Simulation summary

## ZrSnS4 (Imma), (110) surface plane, slab thickness = 10.2 Å
PBEsol results
remark: doubtful: it includes the strain energy of another functional's geometry
surface energy σ: 0.39 J m-2

## BaLaGaO4 (I4mm), (100) surface plane, slab thickness = 7.9 Å
optB88-vdW results
remark: doubtful: it includes the strain energy of another functional's geometry
surface energy σ: 1.18 J m-2

## vacancy-ordered double perovskite Cs2SnCl6 (Fm-3m), (111) surface, 18.6 Å film
PBE results
surface energy σ: 0.06 J m-2

## L11 PtCu (R-3m), (10-10) surface plane, slab thickness = 5.4 Å
BLYP results
remark: doubtful: it includes the strain energy of another functional's geometry
surface energy σ: 1.36 J m-2

## tetragonal strontium carbide, (110) surface plane, slab thickness = 11.6 Å
PBEsol results
remark: doubtful: it includes the strain energy of another functional's geometry
surface energy σ: 0.40 J m-2

## HfZrCu (I4mm), (100) surface plane, slab thickness = 6.3 Å
PBEsol results
surface energy σ: 2.16 J m-2

## Pt3Ni4 (C2/m), (100) surface plane, slab thickness = 16.0 Å
PET-OMat-S (machine-learned potential) results
surface energy σ: 2.46 J m-2

## TaWMo (Amm2), (010) surface, 4.5 Å film
PBEsol results
surface energy σ: 3.18 J m-2